First-principles data

[r²SCAN-L] Al8SiO14 (Pmc21), element: Si: volume coefficient of the mean ²⁹Si magnetic shielding = 0.04 ppm per %, largest silicon-29 shielding tensor span (σ_33 − σ_11) = 44 ppm